Rb2MoPAs (space group No. 71) by SevenNet-0 (machine-learned potential) (remark: without LO-TO splitting) -> ω_max(Γ) 207 cm^-1
Pt3Ni3Al2 (space group Pmmm) by PET-OMat-S (machine-learned potential) (remark: without LO-TO splitting) -> ω_max(Γ) 324 cm^-1
TaTe2, sheet by PBE (remark: without LO-TO splitting) -> ω_max(Γ) 216 cm^-1
Sn2GeSiO8 (space group Cmm2) by SevenNet-0 (machine-learned potential) (remark: without LO-TO splitting) -> ω_max(Γ) 793 cm^-1
LiPdGa2 (space group No. 225) by PET-MAD-S 1.6 (machine-learned potential) (remark: without LO-TO splitting) -> ω_max(Γ) 354 cm^-1
Li2MnCoP2 (space group No. 115), +0.5% biaxial strain parallel to (001) by MACE-MPA-0 (machine-learned potential) (remark: without LO-TO splitting) -> ω_max(Γ) 359 cm^-1
Ni2ZnGe (space group Fm-3m), at 6 GPa by PBE (remark: without LO-TO splitting) -> ω_max(Γ) 222 cm^-1
hexagonal close-packed platinum by PBE (remark: without LO-TO splitting) -> ω_max(Γ) 172 cm^-1
SnZrO3 (space group No. 160), -1% biaxial strain parallel to (0001) by r²SCAN (remark: without LO-TO splitting) -> ω_max(Γ) 607 cm^-1
In2AlSb2As (space group No. 156), (0001) biaxial strain, ε_∥ = +2.4%, ε_⊥ = 0 by PBEsol (remark: without LO-TO splitting) -> ω_max(Γ) 331 cm^-1
WMoO6 (space group No. 6) by rVV10 (remark: without LO-TO splitting) -> ω_max(Γ) 1001 cm^-1
V3Co3SnGeSi2 (space group No. 6) by PET-OMat-S (machine-learned potential) (remark: without LO-TO splitting) -> ω_max(Γ) 441 cm^-1